First-principles data

With r2SCAN, we obtain for VMo2S4 [C2/m] (remark: not the ground state) a lattice constant a of 12.93 Å, a lattice constant b of 3.261 Å, a lattice constant c of 5.984 Å, a density of 5.345 g/cm³, a mean distance to the nearest neighbour of 2.407 Å and a β of the conventional cell of 114.0 °.
With PBEsol, we obtain for CdSe [Fm-3m] a lattice constant a of 5.627 Å, a density of 7.133 g/cm³, a mean distance to the nearest neighbour of 2.814 Å, a shortest distance from Cd to its first shell of neighbours of 2.814 Å and a longest distance from Cd to its first shell of neighbours of 2.814 Å. As measured, CdSe (hexagonal, class 6mm, P63mc) has a density of 5.68 g/cm³.
With r²SCAN+D3(BJ), we obtain for Zr3SSe5 [P3m1] (at 2 GPa) a lattice constant a of 3.729 Å, a lattice constant c of 17.75 Å, a density of 5.441 g/cm³ and a mean distance to the nearest neighbour of 2.647 Å.
Calculations on PtPd [P$\bar{6}$m2, No. 187] with r2SCAN yield a lattice constant a of 2.738 Å, a lattice constant c of 4.683 Å, a density of 16.46 g/cm³ and a mean distance to the nearest neighbour of 2.738 Å.
Calculations on Ba$_2$NCl [R$\bar{3}$m, No. 166] with r2SCAN yield a lattice constant a of 4.103 Å, a lattice constant c of 22.88 Å, a density of 4.842 g/cm³ and a mean distance to the nearest neighbour of 2.924 Å.
Calculations on Hf$_3$Zn$_2$In [P4/mmm, No. 123] with r2SCAN yield a lattice constant a of 3.039 Å, a lattice constant c of 12.29 Å, a density of 11.43 g/cm³, a mean distance to the nearest neighbour of 2.891 Å, a shortest distance from In to its first shell of neighbours of 3.039 Å and a longest distance from In to its first shell of neighbours of 3.173 Å.
With r2SCAN, we obtain for CoIrGe$_2$ [Pmn2$_1$, No. 31] (uniaxial [010] strain of -1%) a lattice constant a of 3.507 Å, a lattice constant b of 5.341 Å, a lattice constant c of 6.174 Å, a density of 11.38 g/cm³, a mean distance to the nearest neighbour of 2.401 Å and a shortest distance from Ir to its first shell of neighbours of 2.406 Å.
Calculations on CsRbSn$_2$O$_3$ [R$\bar{3}$m, No. 166] (under 4.5 GPa) with r2SCAN yield a lattice constant a of 5.964 Å, a lattice constant c of 14.94 Å, a density of 5.453 g/cm³, a mean distance to the nearest neighbour of 2.309 Å, a shortest distance from Cs to its first shell of neighbours of 3.027 Å and a longest distance from Cs to its first shell of neighbours of 3.027 Å.